First-principles data

r²SCAN+rVV10 predicts that orthorhombic Cs2Te2 in Pbam, orthorhombic has a net moment of 0.0 μB/atom. r2SCAN predicts that MnCdZn14Ge16As24P8 in P1 has a net moment of 0.0 μB/atom. r2SCAN gives Th3MnSi5 in P6/mmm a density of 8.01 g/cm³, an energy above competing phases of 2 meV/atom, a cohesive energy of 5.60 eV/atom and a states at Fermi level of 0.39 per eV per atom. r2SCAN predicts that a (0 0 1)-oriented surface of tetragonal MgTiVO4 in P4_122, tetragonal (remark: on (001), N next to V, H to Mg) has a barrier to splitting adsorbed NH3 in r2SCAN of 1.15 eV and a transition-state energy for splitting NH3 in r2SCAN of -0.1 eV. DD-r²SCANH predicts that LiAlTiO4 in P4122 has a theoretical band gap of 7.0 eV. HSE06 gives V_Se^{0} in trigonal Sc2AlSiSe4 in P-3m1, trigonal (Se-rich) a defect formation energy of 3.9 eV. r2SCAN gives a (2 0 1)-oriented surface of monoclinic Ta2Nb3C4 in C2/m, monoclinic a work function of 3.6 eV. r2SCAN predicts that orthorhombic Ni3PbSn in Pnma, orthorhombic has a volume of 16 Å³/atom.